{"formula": "amorphous InGaZnO4 of low density (4.75 g/cm³)", "case": "Ga atom (bonded to 4 O at 1.83 to 1.89 Å), defect-free, quenched sample 2", "xc": "r²SCAN with semicore states", "remark": "such values missed their lab check; a learned potential made the glass; the sign means little, as η is near 1", "⁷¹Ga QCC (C_Q) [MHz]": 17.2}
{"formula": "amorphous-phase Ga2O3", "case": "Ga atom (bonded to 4 O at 1.78 to 1.88 Å), quenched, defect-free, sample ID 3", "xc": "LAK on r²SCAN geometries", "remark": "such values missed their lab check; a learned potential made the glass; the sign means little, as η is near 1", "⁷¹Ga QCC (C_Q) [MHz]": 17.2}
{"formula": "In-Ga-Zn oxide (amorphous, 1:4:1 metal atomic ratio)", "case": "Ga atom (bonded to 4 O; 3.51 Å from the defect) at interstitial H (charge +1; as a hydroxyl; nearest metals Ga at 2.5 Å, Zn at 2.5 Å, In at 3.0 Å, Ga at 3.4 Å and In at 3.4 Å)", "xc": "r2SCAN", "remark": "such values missed their lab check; a learned potential made the glass", "⁷¹Ga QCC (C_Q) [MHz]": 16.3, "electric field gradient asymmetry parameter": 0.33}
{"formula": "In-Ga-Zn oxide (amorphous, 4:2:3 metal atomic ratio)", "case": "Ga atom (bonded to 4 O; 3.82 Å from the defect) at interstitial H (charge +1; as a hydroxyl; nearest metals Ga at 2.4 Å, Zn at 2.5 Å, In at 2.5 Å, Zn at 2.7 Å and In at 2.7 Å)", "xc": "HSE06 on r²SCAN geometries", "remark": "such values missed their lab check; a learned potential made the glass", "⁷¹Ga QCC (C_Q) [MHz]": 18.0}
{"formula": "In-Ga-Zn oxide (amorphous, 1:3:2 metal atomic ratio)", "case": "Ga atom (bonded to 5 O at 1.85 to 2.11 Å), quenched, defect-free, sample ID 3", "xc": "r2SCAN", "remark": "such values missed their lab check; a learned potential made the glass; the sign means little, as η is near 1", "⁷¹Ga QCC (C_Q) [MHz]": 14.6, "electric field gradient asymmetry parameter": 0.90}
{"formula": "In-Ga-Zn oxide (amorphous, 2:2:1 metal atomic ratio)", "case": "Ga atom (bonded to 4 O; 3.94 Å from the defect) at interstitial H (charge -1; as H on metal; nearest metals Ga at 1.8 Å, In at 2.0 Å, In at 2.7 Å, In at 3.0 Å and Ga at 3.0 Å)", "xc": "LAK on r²SCAN geometries", "remark": "such values missed their lab check; a learned potential made the glass; usually not the lowest form at this charge", "⁷¹Ga QCC (C_Q) [MHz]": 12.3}
{"formula": "In-Ga-Zn oxide (amorphous, 3:1:2 metal atomic ratio)", "case": "Ga atom (bonded to 4 O; 3.25 Å from the defect) at an O vacancy (charge +2; the missing O was bonded to 1 In, 1 Ga and 2 Zn; nearest metals Zn at 2.3 Å, In at 2.7 Å, Zn at 2.7 Å, Ga at 2.9 Å and Ga at 3.3 Å)", "xc": "r2SCAN", "remark": "such values missed their lab check; a learned potential made the glass", "⁷¹Ga QCC (C_Q) [MHz]": 11.6, "electric field gradient asymmetry parameter": 0.65}
{"formula": "In-Ga-Zn oxide (amorphous, 2:3:1 metal atomic ratio)", "case": "Ga atom (bonded to 4 O; 3.21 Å from the defect) at interstitial H (charge -1; as a hydroxyl; nearest metals Ga at 2.5 Å, In at 2.5 Å, Ga at 2.6 Å, Ga at 3.0 Å and Ga at 3.0 Å)", "xc": "LAK on r²SCAN geometries", "remark": "such values missed their lab check; a learned potential made the glass; it may ionize in a larger cell; metals trap two of the electrons, and in HSE06 such forms are almost never as stable as charge +1", "⁷¹Ga QCC (C_Q) [MHz]": 10.1}
{"formula": "amorphous Ga-Zn mixed oxide with a molar Ga-to-Zn ratio of 2:1", "case": "Ga atom (neighbours O at 1.85, 1.93, 2.02 and 2.03 Å; H at 1.61 Å; nearest metal Ga at 2.72 Å; 1.61 Å from the defect) at an O vacancy holding one H (charge +1; as H on metal; the missing O was bonded to 3 Ga; nearest metals Ga at 1.9 Å, Ga at 2.4 Å, Ga at 2.6 Å, Ga at 3.0 Å and Zn at 3.3 Å)", "xc": "LAK on r²SCAN geometries", "remark": "such values missed their lab check; a learned potential made the glass; includes a lasting rearrangement of the glass; the sign means little, as η is near 1", "⁷¹Ga QCC (C_Q) [MHz]": 14.1, "electric field gradient asymmetry parameter": 0.96}
{"formula": "In-Ga-Zn oxide (amorphous, 2:1:1 metal atomic ratio)", "case": "Ga atom (bonded to 4 O at 1.80 to 1.93 Å) (the lower in coupling of 2 such), quenched, defect-free, sample ID 5", "xc": "LAK on r²SCAN geometries", "remark": "such values missed their lab check; a learned potential made the glass", "⁷¹Ga QCC (C_Q) [MHz]": -18.4}
{"formula": "In-Ga-Zn oxide (amorphous, 1:2:1 metal atomic ratio)", "case": "Ga atom (bonded to 5 O at 1.88 to 2.12 Å), quenched, defect-free, sample ID 1", "xc": "r2SCAN", "remark": "such values missed their lab check; a learned potential made the glass", "⁷¹Ga QCC (C_Q) [MHz]": 12.5, "electric field gradient asymmetry parameter": 0.71}
{"formula": "amorphous In-Ga mixed oxide with a molar In-to-Ga ratio of 1:5", "case": "Ga atom (bonded to 5 O at 1.85 to 2.03 Å), quenched, defect-free, sample ID 1", "xc": "HSE06 on r²SCAN geometries", "remark": "such values missed their lab check; a learned potential made the glass", "⁷¹Ga QCC (C_Q) [MHz]": -18.4}